Relaxed structures from a DFT study of Al on Ta's site at the 1/2⟨111⟩ 71° mixed dislocation in Ta (Im-3m)

They can include metastable forms and reference structures, such as a clean host or a free molecule. Learned potentials proposed many of the starting structures, and made any amorphous part.

The defect in the dipole's cell (AlTa413), relaxed in PBEsol with the first 231 atoms held:
414
Lattice="30.8487 0 -0.4737 1.2608 27.9065 0.4453 0 0 8.5265" pbc="T T T"
Ta 14.874 15.332 0.028
Ta 7.152 10.682 0.148
Ta 10.999 13.112 0.087
Ta 7.092 15.407 0.147
Ta 19.155 22.257 0.098
Ta 10.897 8.396 0.165
Ta 3.28 12.8 0.208
Ta 23.549 24.294 0.231
Ta 4.018 3.467 0.433
Ta 8.194 5.916 0.442
Ta 27.9 21.998 0.473
Ta 8.321 1.388 0.553
Ta 12.544 3.618 0.685
Ta 25.194 19.517 0.75
Ta 13.573 13.009 0.996
Ta 13.613 17.757 0.997
Ta 17.624 19.985 0.979
Ta 9.647 20.142 1.04
Ta 5.534 22.376 1.026
Ta 13.698 22.417 1.038
Ta 1.227 24.447 0.955
Ta 9.606 24.735 1.019
Ta 5.402 26.893 0.951
Ta 6.077 8.172 1.098
Ta 9.707 10.812 1.052
Ta 5.829 12.969 1.112
Ta 9.69 15.467 1.05
Ta 5.74 17.719 1.105
Ta 21.946 22.139 1.067
Ta 17.883 24.565 1.094
Ta 13.751 26.983 1.077
Ta 1.963 15.114 1.179
Ta 1.703 19.909 1.154
Ta 26.382 24.253 1.28
Ta 2.677 1.157 1.415
Ta 6.875 3.611 1.431
Ta 30.835 22.162 1.491
Ta 11.108 1.388 1.567
Ta 11.217 5.923 1.664
Ta 31.465 17.425 1.678
Ta 27.564 19.526 1.82
Ta 8.526 8.387 1.937
Ta 16.213 17.662 1.913
Ta 20.225 19.872 1.871
Ta 4.061 24.584 1.924
Ta 8.203 26.988 1.936
Ta 12.26 10.707 1.957
Ta 8.401 13.1 2.016
Ta 12.291 15.434 1.957
Ta 8.356 17.796 2.011
Ta 4.319 20.026 2.043
Ta 12.322 20.127 1.968
Ta 16.417 22.349 1.992
Ta 8.263 22.433 1.974
Ta 12.353 24.729 1.994
Ta 4.626 10.489 2.079
Ta 4.515 15.278 2.082
Ta 24.877 21.99 2.094
Ta 20.705 24.43 2.068
Ta 16.543 26.885 2.065
Ta 5.258 5.752 2.266
Ta 29.218 24.302 2.327
Ta 5.515 1.293 2.397
Ta 9.711 3.66 2.478
Ta 13.907 1.295 2.568
Ta 22.75 19.713 2.738
Ta 30.013 19.743 2.659
Ta 2.568 26.757 2.815
Ta 10.998 13.112 2.929
Ta 14.874 15.332 2.871
Ta 10.988 17.809 2.925
Ta 14.983 20.069 2.899
Ta 2.786 22.284 2.927
Ta 19.155 22.257 2.94
Ta 10.982 22.448 2.926
Ta 6.848 24.683 2.892
Ta 10.978 27.022 2.926
Ta 10.897 8.396 3.007
Ta 7.152 10.682 2.99
Ta 7.092 15.407 2.989
Ta 3.157 17.596 3.046
Ta 6.974 20.103 2.959
Ta 15.106 24.668 2.965
Ta 3.28 12.8 3.051
Ta 23.549 24.294 3.073
Ta 4.018 3.467 3.275
Ta 8.194 5.916 3.284
Ta 27.9 21.998 3.315
Ta 8.321 1.388 3.396
Ta 12.544 3.618 3.527
Ta 25.193 19.517 3.592
Ta 13.573 13.009 3.838
Ta 13.613 17.757 3.839
Ta 17.624 19.985 3.821
Ta 1.227 24.447 3.798
Ta 5.402 26.893 3.793
Ta 6.078 8.172 3.94
Ta 9.707 10.812 3.894
Ta 9.69 15.466 3.893
Ta 5.74 17.719 3.947
Ta 9.647 20.142 3.882
Ta 21.946 22.139 3.909
Ta 5.534 22.376 3.869
Ta 13.698 22.417 3.88
Ta 17.883 24.565 3.937
Ta 9.606 24.735 3.861
Ta 13.751 26.983 3.919
Ta 5.829 12.969 3.954
Ta 1.963 15.114 4.021
Ta 1.703 19.909 3.996
Ta 26.382 24.253 4.122
Ta 2.677 1.157 4.257
Ta 6.875 3.611 4.273
Ta 30.835 22.162 4.333
Ta 11.108 1.388 4.409
Ta 11.216 5.923 4.506
Ta 31.465 17.425 4.52
Ta 27.564 19.526 4.662
Ta 20.225 19.872 4.714
Ta 8.527 8.387 4.779
Ta 12.26 10.707 4.799
Ta 12.291 15.434 4.799
Ta 16.213 17.662 4.755
Ta 12.322 20.127 4.81
Ta 16.417 22.349 4.834
Ta 8.263 22.433 4.816
Ta 4.061 24.584 4.767
Ta 12.353 24.729 4.836
Ta 8.203 26.988 4.778
Ta 4.626 10.489 4.921
Ta 8.401 13.1 4.858
Ta 4.515 15.278 4.924
Ta 8.356 17.796 4.853
Ta 4.319 20.026 4.885
Ta 24.877 21.99 4.937
Ta 20.705 24.43 4.911
Ta 16.543 26.885 4.907
Ta 5.258 5.752 5.108
Ta 5.515 1.293 5.239
Ta 29.218 24.302 5.169
Ta 9.711 3.66 5.32
Ta 13.907 1.295 5.41
Ta 30.013 19.743 5.501
Ta 22.75 19.713 5.581
Ta 14.874 15.332 5.713
Ta 14.984 20.069 5.741
Ta 6.848 24.683 5.734
Ta 2.568 26.757 5.657
Ta 10.897 8.396 5.849
Ta 7.152 10.682 5.833
Ta 10.999 13.113 5.771
Ta 7.092 15.407 5.831
Ta 10.988 17.809 5.767
Ta 6.974 20.103 5.801
Ta 2.786 22.284 5.769
Ta 19.155 22.257 5.782
Ta 10.982 22.448 5.768
Ta 15.106 24.668 5.807
Ta 10.978 27.022 5.768
Ta 3.28 12.8 5.893
Ta 3.157 17.596 5.889
Ta 23.549 24.295 5.915
Ta 4.018 3.467 6.117
Ta 8.194 5.916 6.127
Ta 8.321 1.388 6.238
Ta 27.899 21.998 6.158
Ta 12.544 3.618 6.369
Ta 25.194 19.517 6.434
Ta 1.227 24.447 6.64
Ta 5.402 26.893 6.635
Ta 9.707 10.812 6.736
Ta 13.573 13.009 6.68
Ta 9.69 15.467 6.735
Ta 13.613 17.757 6.681
Ta 17.624 19.985 6.663
Ta 9.647 20.142 6.724
Ta 5.534 22.376 6.711
Ta 13.698 22.417 6.722
Ta 9.606 24.735 6.703
Ta 6.077 8.172 6.782
Ta 5.829 12.969 6.796
Ta 5.74 17.719 6.789
Ta 1.703 19.909 6.838
Ta 21.946 22.139 6.751
Ta 17.883 24.565 6.779
Ta 13.751 26.983 6.761
Ta 1.963 15.114 6.864
Ta 26.382 24.253 6.964
Ta 2.677 1.157 7.099
Ta 6.875 3.611 7.115
Ta 30.835 22.162 7.175
Ta 11.108 1.388 7.251
Ta 11.217 5.923 7.347
Ta 31.465 17.425 7.362
Ta 27.564 19.526 7.504
Ta 8.527 8.387 7.621
Ta 12.26 10.707 7.641
Ta 12.291 15.434 7.642
Ta 16.213 17.662 7.598
Ta 20.225 19.872 7.555
Ta 4.061 24.584 7.609
Ta 8.203 26.988 7.62
Ta 8.401 13.1 7.7
Ta 8.356 17.796 7.695
Ta 4.319 20.026 7.727
Ta 12.322 20.127 7.653
Ta 16.417 22.349 7.676
Ta 8.263 22.433 7.659
Ta 12.353 24.729 7.678
Ta 16.543 26.885 7.75
Ta 4.626 10.49 7.763
Ta 4.515 15.278 7.767
Ta 24.877 21.99 7.778
Ta 20.705 24.43 7.752
Ta 5.258 5.752 7.95
Ta 29.218 24.303 8.01
Ta 5.515 1.293 8.081
Ta 9.712 3.66 8.162
Ta 13.907 1.295 8.252
Ta 30.014 19.743 8.343
Ta 22.751 19.713 8.422
Ta 2.568 26.757 8.5
Ta 10.988 17.809 8.61
Ta 6.974 20.103 8.643
Ta 14.983 20.069 8.584
Ta 2.786 22.284 8.612
Ta 10.982 22.448 8.611
Ta 6.848 24.683 8.577
Ta 15.106 24.668 8.65
Ta 10.978 27.022 8.611
Ta 3.157 17.596 8.731
Ta 22.347 0.932 -0.163
Ta 18.213 3.352 -0.18
Ta 30.348 10.195 -0.193
Ta 30.262 14.942 -0.199
Ta 26.489 3.173 -0.1
Ta 22.401 5.503 -0.114
Ta 30.551 5.537 -0.114
Ta 26.437 7.773 -0.12
Ta 18.466 7.93 -0.059
Ta 22.484 10.148 -0.073
Ta 26.402 12.452 -0.135
Ta 22.521 14.9 -0.083
Ta 30.691 1.022 -0.037
Ta 14.782 10.532 0.032
Ta 18.662 12.707 -0.024
Ta 3.54 8.005 0.232
Ta 19.361 26.75 0.203
Ta 27.772 26.525 0.36
Ta 16.732 1.162 0.711
Ta 25.11 0.896 0.83
Ta 20.985 3.239 0.786
Ta 25.107 5.472 0.82
Ta 16.946 5.656 0.819
Ta 29.123 7.811 0.792
Ta 25.101 10.096 0.819
Ta 28.997 12.5 0.765
Ta 25.091 14.796 0.828
Ta 28.941 17.231 0.766
Ta 29.242 3.236 0.864
Ta 21.119 7.846 0.851
Ta 17.317 10.374 0.937
Ta 21.218 12.586 0.883
Ta 17.432 15.197 0.941
Ta 21.31 17.379 0.882
Ta 13.34 8.198 1.019
Ta 2.086 10.318 1.183
Ta 22.186 26.617 1.19
Ta 2.458 5.63 1.302
Ta 30.579 26.62 1.36
Ta 19.553 1.029 1.692
Ta 15.392 3.483 1.689
Ta 27.726 10.113 1.747
Ta 27.69 14.809 1.739
Ta 27.889 0.927 1.82
Ta 23.742 3.196 1.768
Ta 27.818 5.485 1.786
Ta 19.687 5.574 1.77
Ta 23.771 7.786 1.788
Ta 19.892 10.245 1.849
Ta 23.803 12.466 1.802
Ta 23.832 17.202 1.798
Ta 15.869 8.041 1.885
Ta 16.12 12.859 1.907
Ta 19.973 15.051 1.851
Ta 0.727 12.634 2.146
Ta 0.924 7.889 2.187
Ta 24.985 26.525 2.189
Ta 1.181 3.33 2.305
Ta 30.35 10.193 2.649
Ta 30.263 14.944 2.644
Ta 22.344 0.933 2.68
Ta 26.493 3.171 2.734
Ta 18.215 3.351 2.662
Ta 22.404 5.504 2.728
Ta 30.555 5.539 2.729
Ta 14.148 5.774 2.691
Ta 26.439 7.776 2.722
Ta 26.406 12.456 2.698
Ta 26.386 17.1 2.705
Ta 30.692 1.02 2.805
Ta 18.461 7.931 2.775
Ta 22.484 10.145 2.768
Ta 18.663 12.711 2.819
Ta 22.519 14.899 2.76
Ta 18.78 17.537 2.821
Ta 14.781 10.531 2.874
Ta 19.364 26.753 3.047
Ta 3.538 8.005 3.076
Ta 27.773 26.525 3.204
Ta 16.732 1.163 3.553
Ta 20.997 3.257 3.637
Ta 29.106 7.811 3.643
Ta 29.001 12.504 3.608
Ta 28.94 17.231 3.607
Ta 25.113 0.892 3.672
Ta 29.243 3.233 3.706
Ta 25.12 5.452 3.661
Ta 16.943 5.656 3.661
Ta 21.092 7.846 3.691
Ta 25.115 10.117 3.661
Ta 21.224 12.571 3.732
Ta 25.093 14.798 3.669
Ta 21.311 17.379 3.725
Ta 17.312 10.375 3.78
Ta 17.432 15.198 3.783
Ta 13.341 8.198 3.86
Ta 2.085 10.319 4.024
Ta 22.186 26.618 4.031
Ta 2.457 5.63 4.144
Ta 30.578 26.621 4.202
Ta 19.553 1.03 4.53
Ta 15.391 3.483 4.531
Ta 23.74 3.189 4.605
Ta 27.828 5.483 4.624
Ta 19.681 5.568 4.608
Al 23.776 7.792 4.638
Ta 27.734 10.117 4.585
Ta 23.801 12.478 4.639
Ta 27.69 14.809 4.584
Ta 23.832 17.203 4.641
Ta 27.888 0.929 4.667
Ta 15.871 8.041 4.732
Ta 19.882 10.251 4.685
Ta 16.118 12.862 4.75
Ta 19.975 15.047 4.69
Ta 0.922 7.888 5.025
Ta 0.728 12.636 4.989
Ta 24.985 26.526 5.032
Ta 1.182 3.33 5.147
Ta 22.345 0.929 5.521
Ta 18.213 3.351 5.504
Ta 14.149 5.774 5.533
Ta 30.352 10.195 5.491
Ta 26.395 12.435 5.542
Ta 30.263 14.943 5.486
Ta 26.385 17.1 5.547
Ta 30.691 1.022 5.647
Ta 26.478 3.191 5.576
Ta 22.385 5.48 5.573
Ta 30.555 5.537 5.569
Ta 26.469 7.772 5.566
Ta 18.485 7.93 5.616
Ta 22.472 10.169 5.609
Ta 22.521 14.902 5.601
Ta 14.783 10.533 5.717
Ta 18.659 12.711 5.659
Ta 18.781 17.538 5.664
Ta 3.54 8.005 5.918
Ta 19.362 26.751 5.889
Ta 27.772 26.526 6.045
Ta 16.731 1.161 6.395
Ta 28.996 12.504 6.449
Ta 28.94 17.229 6.45
Ta 25.114 0.895 6.514
Ta 20.982 3.236 6.479
Ta 29.241 3.233 6.548
Ta 25.102 5.476 6.504
Ta 16.943 5.658 6.502
Ta 21.121 7.848 6.533
Ta 29.128 7.812 6.484
Ta 25.1 10.091 6.502
Ta 25.093 14.797 6.511
Ta 17.315 10.372 6.622
Ta 21.214 12.592 6.575
Ta 17.432 15.199 6.624
Ta 21.31 17.378 6.566
Ta 13.343 8.199 6.703
Ta 2.087 10.318 6.867
Ta 22.185 26.617 6.874
Ta 2.458 5.63 6.986
Ta 30.577 26.623 7.044
Ta 19.552 1.029 7.377
Ta 23.738 3.196 7.441
Ta 15.392 3.483 7.374
Ta 19.689 5.57 7.445
Ta 27.723 10.112 7.422
Ta 27.69 14.813 7.423
Ta 27.889 0.927 7.504
Ta 27.818 5.488 7.461
Ta 23.773 7.785 7.48
Ta 19.89 10.247 7.524
Ta 23.8 12.466 7.478
Ta 19.974 15.046 7.535
Ta 23.832 17.203 7.484
Ta 15.869 8.042 7.569
Ta 16.119 12.86 7.593
Ta 0.727 12.634 7.831
Ta 0.922 7.888 7.872
Ta 24.985 26.525 7.875
Ta 1.182 3.331 7.99
Ta 14.148 5.773 8.375
Ta 26.386 17.099 8.389
Ta 18.78 17.539 8.506

The defect in the perfect supercell (AlTa215), relaxed in PBEsol with the first 36 atoms held:
216
Lattice="21.4369 0 -0.9474 12.0583 20.8855 0 0 0 8.5265" pbc="T T T"
Ta 8.039 9.283 0
Ta 12.058 11.603 0
Ta 24.117 13.924 0
Ta 20.097 16.244 0
Ta 10.719 9.283 0.947
Ta 6.699 11.603 0.947
Ta 18.757 13.924 0.947
Ta 22.777 16.244 0.947
Ta 9.379 6.962 1.895
Ta 9.379 11.603 1.895
Ta 21.437 13.924 1.895
Ta 21.437 18.565 1.895
Ta 8.039 9.283 2.842
Ta 12.058 11.603 2.842
Ta 24.117 13.924 2.842
Ta 20.097 16.244 2.842
Ta 10.719 9.283 3.79
Ta 6.699 11.603 3.79
Ta 18.757 13.924 3.79
Ta 22.777 16.244 3.79
Ta 9.379 6.962 4.737
Ta 9.379 11.603 4.737
Ta 21.437 13.924 4.737
Ta 21.437 18.565 4.737
Ta 8.039 9.283 5.684
Ta 12.058 11.603 5.684
Ta 24.117 13.924 5.684
Ta 20.097 16.244 5.684
Ta 10.719 9.283 6.632
Ta 6.699 11.603 6.632
Ta 18.757 13.924 6.632
Ta 22.777 16.244 6.632
Ta 9.379 6.962 7.579
Ta 9.379 11.603 7.579
Ta 21.437 13.924 7.579
Ta 21.437 18.565 7.579
Ta 8.039 0.001 -0.001
Ta 16.078 0.003 0
Ta 4.006 2.319 0.001
Ta 12.063 2.321 0.005
Al 20.097 2.32 0
Ta 8.039 4.641 -0.001
Ta 16.077 4.641 -0.001
Ta 4.019 6.959 0
Ta 12.058 6.962 0
Ta 20.098 6.958 0
Ta 16.08 9.281 -0.004
Ta 24.116 9.28 0.003
Ta 20.098 11.6 -0.001
Ta 8.039 13.924 0
Ta 16.078 13.923 -0.001
Ta 12.057 16.246 0
Ta 28.137 16.247 -0.003
Ta 16.078 18.567 -0.001
Ta 24.118 18.566 0
Ta 32.156 18.569 0
Ta 2.68 0 0.947
Ta 10.719 0.001 0.948
Ta 6.694 2.32 0.943
Ta 14.751 2.322 0.946
Ta 2.679 4.638 0.947
Ta 10.718 4.641 0.948
Ta 22.771 6.949 0.944
Ta 6.698 6.961 0.947
Ta 14.739 6.96 0.948
Ta 18.759 9.28 0.947
Ta 14.738 11.604 0.948
Ta 22.777 11.603 0.947
Ta 10.717 13.927 0.948
Ta 26.795 13.923 0.949
Ta 18.758 18.565 0.947
Ta 26.797 18.568 0.947
Ta 18.745 4.654 0.957
Ta 14.736 16.246 0.951
Ta 30.799 20.869 0.964
Ta 13.401 0.001 1.895
Ta 21.428 0.007 1.886
Ta 1.36 2.316 1.902
Ta 9.379 2.321 1.895
Ta 17.427 2.32 1.892
Ta 5.357 4.642 1.893
Ta 13.4 4.642 1.895
Ta 21.431 4.63 1.88
Ta 17.415 6.97 1.898
Ta 5.359 9.282 1.895
Ta 13.398 9.284 1.894
Ta 21.437 9.278 1.892
Ta 17.416 11.603 1.893
Ta 25.456 11.602 1.894
Ta 13.396 13.924 1.895
Ta 9.379 16.247 1.896
Ta 17.417 16.244 1.896
Ta 25.456 16.243 1.893
Ta 13.391 18.577 1.891
Ta 29.471 18.558 1.901
Ta 17.417 20.883 1.893
Ta 8.04 -0.001 2.842
Ta 16.088 0.004 2.838
Ta 4.029 2.32 2.843
Ta 12.059 2.321 2.841
Ta 20.097 2.322 2.847
Ta 8.04 4.641 2.842
Ta 16.088 4.636 2.839
Ta 24.106 4.634 2.837
Ta 20.097 6.949 2.837
Ta 4.016 6.959 2.841
Ta 12.059 6.963 2.843
Ta 16.079 9.279 2.842
Ta 24.117 9.282 2.842
Ta 20.097 11.601 2.842
Ta 8.038 13.923 2.841
Ta 16.076 13.926 2.842
Ta 12.057 16.249 2.842
Ta 28.137 16.248 2.842
Ta 16.075 18.567 2.84
Ta 24.118 18.565 2.842
Ta 32.152 18.578 2.84
Ta 2.668 0.006 3.784
Ta 10.719 0 3.789
Ta 18.759 0.008 3.801
Ta 6.697 2.32 3.79
Ta 14.733 2.32 3.797
Ta 22.769 2.318 3.796
Ta 10.718 4.642 3.789
Ta 18.762 4.635 3.798
Ta 6.698 6.961 3.791
Ta 14.739 6.957 3.79
Ta 22.78 6.968 3.793
Ta 18.761 9.278 3.788
Ta 14.737 11.606 3.79
Ta 22.776 11.603 3.789
Ta 10.718 13.927 3.79
Ta 26.797 13.924 3.789
Ta 14.738 16.246 3.789
Ta 18.756 18.565 3.79
Ta 26.797 18.57 3.791
Ta 5.354 -0.001 4.736
Ta 13.405 0.001 4.738
Ta 21.432 0.007 4.727
Ta 9.379 2.321 4.737
Ta 17.425 2.323 4.73
Ta 5.353 4.641 4.735
Ta 13.404 4.643 4.737
Ta 21.435 4.633 4.724
Ta 17.416 6.967 4.73
Ta 5.359 9.282 4.737
Ta 13.398 9.283 4.737
Ta 21.436 9.278 4.736
Ta 17.419 11.601 4.736
Ta 25.456 11.603 4.738
Ta 13.397 13.926 4.737
Ta 9.38 16.249 4.738
Ta 17.418 16.244 4.736
Ta 25.457 16.245 4.737
Ta 13.4 18.56 4.743
Ta 29.472 18.559 4.733
Ta 8.04 0 5.685
Ta 16.089 0.007 5.689
Ta 4.025 2.322 5.677
Ta 12.061 2.321 5.684
Ta 20.097 2.319 5.679
Ta 8.039 4.641 5.685
Ta 16.09 4.636 5.689
Ta 24.106 4.637 5.688
Ta 20.101 6.949 5.686
Ta 4.019 6.957 5.683
Ta 12.06 6.962 5.684
Ta 16.078 9.28 5.684
Ta 24.116 9.279 5.684
Ta 20.098 11.601 5.684
Ta 8.039 13.925 5.685
Ta 16.078 13.921 5.684
Ta 12.055 16.249 5.686
Ta 28.136 16.245 5.684
Ta 16.077 18.57 5.683
Ta 24.118 18.566 5.683
Ta 32.156 18.578 5.689
Ta 2.67 0.005 6.635
Ta 10.718 0 6.632
Ta 18.764 0.012 6.646
Ta 6.699 2.32 6.633
Ta 14.729 2.322 6.631
Ta 22.767 2.321 6.634
Ta 10.717 4.642 6.632
Ta 18.767 4.633 6.64
Ta 6.698 6.962 6.632
Ta 14.741 6.96 6.634
Ta 22.782 6.97 6.626
Ta 18.759 9.278 6.632
Ta 14.739 11.601 6.632
Ta 22.778 11.604 6.632
Ta 10.719 13.926 6.632
Ta 26.797 13.925 6.632
Ta 14.737 16.247 6.632
Ta 30.816 16.249 6.634
Ta 18.757 18.564 6.631
Ta 26.8 18.568 6.633
Ta 5.358 0 7.578
Ta 13.4 0 7.58
Ta 9.379 2.321 7.579
Ta 17.398 2.325 7.571
Ta 5.356 4.64 7.579
Ta 13.399 4.644 7.58
Ta 21.453 4.657 7.562
Ta 17.425 6.95 7.583
Ta 5.359 9.284 7.58
Ta 13.399 9.283 7.578
Ta 21.437 9.28 7.577
Ta 17.419 11.603 7.578
Ta 25.457 11.604 7.578
Ta 13.399 13.923 7.581
Ta 17.418 16.243 7.58
Ta 25.457 16.245 7.579
Ta 13.401 18.558 7.576
Ta 29.483 18.578 7.583
Ta 12.071 20.872 8.515
